formula; case; theory; result
gaseous Si(OMe)3(StBu); name: (tert-butanethiolato)trimethoxysilane; ωB97M-V//ωB97X-D3(BJ); "S 3p share of the orbital emptied by vertical ionization 86 %; C 2p share of the orbital emptied by vertical ionization 5 %; root-mean-square radius of the orbital emptied by vertical ionization 1.6 Å"
gaseous SCl2; name: sulfur dichloride; ωB97M-V//ωB97X-D3(BJ); "S 3p share of the orbital emptied by vertical ionization 63 %; Cl 3p share of the orbital emptied by vertical ionization 36 %; root-mean-square radius of the orbital emptied by vertical ionization 1.7 Å"
gaseous ZnCl2(SMe2); name: dichloro(dimethyl sulfide)zinc; ωB97M-V//ωB97X-D3(BJ); "S 3p share of the orbital emptied by vertical ionization 52 %; Cl 3p share of the orbital emptied by vertical ionization 36 %; H 1s share of the orbital emptied by vertical ionization 6 %; Zn 3d share of the orbital emptied by vertical ionization 4 %; root-mean-square radius of the orbital emptied by vertical ionization 2.3 Å"
gaseous WF5(SH); name: pentafluoro(sulfanyl)tungsten; ωB97M-V//ωB97X-D3(BJ); "S 3p share of the orbital emptied by vertical ionization 80 %; F 2p share of the orbital emptied by vertical ionization 9 %; W 5d share of the orbital emptied by vertical ionization 9 %; root-mean-square radius of the orbital emptied by vertical ionization 1.5 Å"
gaseous Se(SMe)2; name: bis(methanethiolato)selenium; ωB97M-V//ωB97X-D3(BJ); "S 3p share of the orbital emptied by vertical ionization 46 %; Se 4p share of the orbital emptied by vertical ionization 44 %; root-mean-square radius of the orbital emptied by vertical ionization 2.0 Å"
gaseous SOBr; name: bromooxosulfur; ωB97M-V//ωB97X-D3(BJ); "S 3p share of the orbital emptied by vertical ionization 53 %; O 2p share of the orbital emptied by vertical ionization 32 %; Br 4p share of the orbital emptied by vertical ionization 14 %; root-mean-square radius of the orbital emptied by vertical ionization 1.6 Å"
gaseous MeSH; name: methanethiol; ωB97M-V//ωB97X-D3(BJ); "S 3p share of the orbital emptied by vertical ionization 92 %; H 1s share of the orbital emptied by vertical ionization 6 %; root-mean-square radius of the orbital emptied by vertical ionization 1.4 Å"
gaseous PCl2(SH); name: dichloro(sulfanyl)phosphine; ωB97M-V//ωB97X-D3(BJ); "S 3p share of the orbital emptied by vertical ionization 34 %; Cl 3p share of the orbital emptied by vertical ionization 27 %; P 3p share of the orbital emptied by vertical ionization 24 %; P 3s share of the orbital emptied by vertical ionization 13 %; root-mean-square radius of the orbital emptied by vertical ionization 2.0 Å"
gaseous SbMe2(SMe); name: (methanethiolato)dimethylantimony; ωB97M-V//ωB97X-D3(BJ); "S 3p share of the orbital emptied by vertical ionization 66 %; Sb 5p share of the orbital emptied by vertical ionization 14 %; C 2p share of the orbital emptied by vertical ionization 8 %; H 1s share of the orbital emptied by vertical ionization 5 %; Sb 5s share of the orbital emptied by vertical ionization 4 %; root-mean-square radius of the orbital emptied by vertical ionization 2.0 Å"